When C_i–Ga_Si in Si-I (charge 0, spin 1/2, about C2v symmetry, nucleus: Si with 4 Si at 2.35 to 2.36 Å, 8.95 Å from the atom with the most spin, mean of 4 alike) is calculated with DFT-HSE06 (remark: rough, as it's sensitive to the k-mesh; the isotropic part lacks core polarization), the smallest-magnitude principal value of the ²⁹Si hyperfine tensor is -4.10 MHz, the ²⁹Si principal hyperfine coupling constant (intermediate in magnitude) is -4.25 MHz and the largest-magnitude principal value of the ²⁹Si hyperfine tensor is -4.83 MHz.